formula  space group  method  mean hole effective mass mh* [m_0]
AsClF4  P1  r2SCAN+rVV10, averaged at 300 K  6.98
SrCd2Br6  P-31m  r2SCAN, averaged at 300 K  3.08
LiTl2InCl6  Fm-3m  r2SCAN+rVV10, averaged at 300 K  1.73
CaHg2F6  I4/mmm  r2SCAN+rVV10, averaged at 300 K  8.75
YInF6  R-3  r2SCAN+rVV10, averaged at 300 K  11.07
BiICl2  C2/m  r2SCAN, averaged at 300 K  1.35
iodine pentafluoride  I4  r2SCAN, averaged at 300 K  19.69
CaHgO2  R-3m  r2SCAN+rVV10, averaged at 300 K  1.53
cadmium chloride  C2/m  r2SCAN+D4, averaged at 300 K  2.79
indium oxychloride  Pmmn  r2SCAN, averaged at 300 K  1.79
PbAs2O6  P-31m  r2SCAN+rVV10, averaged at 300 K  0.64
Bi(IO3)2Cl  C2  r2SCAN, averaged at 300 K  1.07